Calculated properties

* NH2/NH-terminated amorphous Si3N4 (4.3 NH2/nm², 4.3 NH/nm²), reaction N-H* + AlMe3 → N-AlMe2* + CH4 (AlMe3 = trimethylaluminium), 1.16 nm² surface unit cell, gas-phase pressure of 10 Pa: transition-state theory on r²SCAN+rVV10 (remark: not checked against measurements; its edge-sharing tetrahedra may be unusually reactive; one patch of a glass that a learned potential made; the slab has a lower form) Arrhenius-form activation energy for release of the gaseous product from the surface at 250 °C 0.08 eV, log10 A (s⁻¹) for desorption of the gaseous product at 250 °C 13.5, common logarithm of k_des in s⁻¹ for the volatile product at 250 °C 12.7
* amorphous HfO2 with 6.7 OH per nm², reaction O-H* + EtI → O-C2H5* + HI (EtI = iodoethane), 1.19 nm² cell, gas at 10 Pa: transition-state theory on r²SCAN+rVV10 (remark: not checked against measurements; one patch of a glass that a learned potential made) Arrhenius-form activation energy for release of the gaseous product from the surface at 250 °C 0.39 eV, log10 A (s⁻¹) for desorption of the gaseous product at 250 °C 15.1, common logarithm of k_des in s⁻¹ for the volatile product at 250 °C 11.4
* Cu2O(100) with bridging OH at an areal density of 5.6/nm², standing in for copper's native oxide, reaction O-H* + HfCp2Me2 → O-Hf(C5H5)2Me* + CH4 (HfCp2Me2 = bis(cyclopentadienyl)dimethylhafnium), 1.43 nm² surface unit cell, gas-phase pressure of 10 Pa: transition-state theory on HSE06-D3(BJ)//r²SCAN+rVV10 (remark: not checked against measurements) Arrhenius-form activation energy for release of the gaseous product from the surface at 250 °C 0.13 eV, common logarithm of k_des in s⁻¹ for the volatile product at 250 °C 12.3
* amorphous SiO2 with 4.1 OH per nm², reaction O-H* + Ru(EtCp)2 → O-Ru(EtCp)* + EtCpH (Ru(EtCp)2 = bis(ethylcyclopentadienyl)ruthenium) at a full inhibitor layer of butyl(dimethylamino)dimethylsilane (bound by SiMe2(nBu)(NMe2) + H* → SiC6H15* + C2H7N; 2.1 per nm²), less one molecule per cell,, 1.45 nm² cell, gas at 10 Pa: transition-state theory on optB88-vdW//r²SCAN+rVV10 (remark: not checked against measurements; one patch of a glass that a learned potential made; the separated products may be too high; the slab has a lower form; with estimated vibrations) Arrhenius-form activation energy for release of the gaseous product from the surface at 250 °C 1.44 eV, common logarithm of k_des in s⁻¹ for the volatile product at 250 °C 3.0
* amorphous Al2O3 surface with an OH density of 7.2 nm⁻², reaction O-H* + InCp → O-In* + CpH (InCp = (cyclopentadienyl)indium), 1.11 nm² surface unit cell, gas-phase pressure of 10 Pa: transition-state theory on optB88-vdW//r²SCAN+rVV10 (remark: not checked against measurements; one patch of a glass that a learned potential made; the slab has a lower form) Arrhenius-form activation energy for release of the gaseous product from the surface at 250 °C 0.46 eV, common logarithm of k_des in s⁻¹ for the volatile product at 250 °C 11.9
* amorphous Ta2O5 surface with an OH density of 4.7 nm⁻², reaction O-H* + HfCl4 → O-HfCl3* + HCl at a full inhibitor layer of acetylacetone (enol) (bound by Hacac + OH* → C5H7O2* + H2O; 3.1 per nm²), less one molecule per cell,, 1.27 nm² surface unit cell, gas-phase pressure of 10 Pa: transition-state theory on ωB97M-V//r²SCAN+rVV10 (remark: not checked against measurements; one patch of a glass that a learned potential made; the slab has a lower form; with estimated vibrations) Arrhenius-form activation energy for release of the gaseous product from the surface at 250 °C 0.29 eV, common logarithm of k_des in s⁻¹ for the volatile product at 250 °C 12.7
* NH2/NH3-terminated AlN(0001), with NH2 on 3/4 and NH3 on 1/4 of the topmost Al atoms, reaction N-H* + Hf(MeCp)2Me2 → N-Hf(MeCp)2Me* + CH4 (with that N pulled off the surface in the product's settled form, so that the unit has no bond to the surface; Hf(MeCp)2Me2 = dimethylbis(methylcyclopentadienyl)hafnium), 1.00 nm² surface unit cell, gas-phase pressure of 10 Pa: transition-state theory on ωB97M-V//r²SCAN+rVV10 (remark: not checked against measurements; a product has no bond to the surface, and might desorb; the polar slab has an unscreened field) Arrhenius-form activation energy for release of the gaseous product from the surface at 250 °C 0.16 eV, common logarithm of k_des in s⁻¹ for the volatile product at 250 °C 11.5
* amorphous WO3 surface bearing 4.1 OH groups per square nanometer, a model of the native oxide on W metal, reaction O-H* + Hf(MeCp)2Me2 → O-Hf(MeCp)2Me* + CH4 (Hf(MeCp)2Me2 = dimethylbis(methylcyclopentadienyl)hafnium), 1.46 nm² surface unit cell, gas-phase pressure of 10 Pa: transition-state theory on r²SCAN+rVV10 (remark: not checked against measurements; one patch of a glass that a learned potential made) Arrhenius-form activation energy for release of the gaseous product from the surface at 250 °C 0.07 eV, log10 A (s⁻¹) for desorption of the gaseous product at 250 °C 13.3, common logarithm of k_des in s⁻¹ for the volatile product at 250 °C 12.6
* amorphous TiO2 surface with an OH density of 4.1 nm⁻², reaction O-H* + Mo(MeCp)(CO)2(NO) → O-Mo(CO)2(NO)* + MeCpH (Mo(MeCp)(CO)2(NO) = dicarbonyl(methylcyclopentadienyl)(nitrosyl)molybdenum), 1.46 nm² surface unit cell, gas-phase pressure of 10 Pa: transition-state theory on HSE06-D3(BJ)//r²SCAN+rVV10 (remark: not checked against measurements; one patch of a glass that a learned potential made) Arrhenius-form activation energy for release of the gaseous product from the surface at 250 °C 1.02 eV, common logarithm of k_des in s⁻¹ for the volatile product at 250 °C 7.5
* bare Ru(0001) surface, reaction C4H9S* + NH3 → BuSH + NH2* at a full inhibitor layer of butanethiol (bound by BuSH → C4H9S* + ½ H2; 5.7 per nm²), 1.57 nm² surface unit cell, gas-phase pressure of 10 Pa: transition-state theory on optB88-vdW//r²SCAN+rVV10 (remark: r2SCAN+rVV10 missed its lab check on layers' densities and losses) Arrhenius-form activation energy for release of the gaseous product from the surface at 250 °C 0.81 eV, common logarithm of k_des in s⁻¹ for the volatile product at 250 °C 11.3
* clean TiN(100) surface, reaction [C2H3O2]* + Mo(C6H6)2 → [C2H3O2]Mo(C6H6)* + C6H6 at a full inhibitor layer of acetic acid (bound by AcOH → C2H3O2* + ½ H2; 5.6 per nm²), 1.78 nm² surface unit cell, gas-phase pressure of 10 Pa: transition-state theory on r²SCAN+rVV10 (remark: not checked against measurements; with estimated vibrations) Arrhenius-form activation energy for release of the gaseous product from the surface at 250 °C 0.52 eV, log10 A (s⁻¹) for desorption of the gaseous product at 250 °C 15.9, common logarithm of k_des in s⁻¹ for the volatile product at 250 °C 10.8
* hydroxylated m-ZrO2(-111), bridging OH coverage 4.5 nm⁻², reaction [C4H10O3P]H* + MoO2Cl2 → [C4H10O3P]MoO2Cl* + HCl at a full inhibitor layer of butylphosphonic acid (bound by BuPO3H2 + OH* → PC4H10O3* + H2O; 4.5 per nm²), 1.33 nm² surface unit cell, gas-phase pressure of 10 Pa: transition-state theory on HSE06-D3(BJ)//r²SCAN+rVV10 (remark: not checked against measurements; a chelated product may be lower; the reference layer relaxed to a lower form; the separated products may be too high; with estimated vibrations) Arrhenius-form activation energy for release of the gaseous product from the surface at 400 °C 0.48 eV, common logarithm of k_des in s⁻¹ for the volatile product at 400 °C 11.4
* Mo native oxide, modeled as a-MoO3 with 4.1 OH/nm², reaction O-H* + HfCl4 → O-HfCl3* + HCl, 1.46 nm² surface unit cell, gas-phase pressure of 10 Pa: transition-state theory on HSE06-D3(BJ)//r²SCAN+rVV10 (remark: not checked against measurements; one patch of a glass that a learned potential made) Arrhenius-form activation energy for release of the gaseous product from the surface at 250 °C 0.46 eV, common logarithm of k_des in s⁻¹ for the volatile product at 250 °C 11.1